HSEsol run on YSc2InN4 (space group I-4m2) finished: calculated lowest direct bandgap = 1.774 eV
MACE-MPA-0 (machine-learned potential) run on BaAl2PbO6 (space group P4/mmm) (remark: without LO-TO splitting) finished: top zone-centre optical mode = 616 cm^-1